| Crystal | System | Functional | Remark | Vertical level above valence band of amorphous InGa3Zn2O8 (charge +1 to +2) [eV] | Relaxation energy after the vertical transition (charge +1 to +2) [eV] | Mass-weighted displacement ΔQ between the charge states (+2/+1) [amu^½ Å] |
|---|---|---|---|---|---|---|
| substitutional W on an Ga site near the amorphous HfO₂/amorphous InGa₃Zn₂O₈ interface | d = 0.9 Å from interface 2 into a-InGa₃Zn₂O₈, local coordination 4 × O | HSE06 | one site in one model; one charge is only metastable; the glass itself may hold the carrier; includes a wider rearrangement of the stack; includes rebonding | 1.36 | 2.29 | 17.5 |